Ti4CuSi4 in C2/m, neutral Si vacancy (9-fold site), 27-atom cell, from the pure elements; GGA-PBEsol; energy of formation: 3.1 eV
barium metastannate (BaSnO3) in R-3, neutral O vacancy (V_{O}), 40-atom simulation cell, with respect to the elemental phases; HSE06 hybrid DFT (remark: doubtful: it includes the strain energy of another functional's geometry); energy of formation: 4.1 eV
W2Mo7Pt3 in Pm, neutral Mo vacancy (site 3 of 4), 24-atom cell, from the pure elements; PET-MAD-S 1.6 (machine-learned potential); energy of formation: 1.8 eV
Hf2ZrN in Pnna, neutral N vacancy (V_{N}), 32-atom simulation cell, with respect to the elemental phases; r2SCAN meta-GGA (remark: doubtful); energy of formation: 4.2 eV